Simulation summary

amorphous InGaZnO4, Ga atom (bonded to 5 O at 1.88 to 2.04 Å), defect-free, quenched sample 7 | r²SCAN with semicore states (remark: such values missed their lab check; a learned potential made the glass) | quadrupole coupling C_Q of ⁷¹Ga -16.8 MHz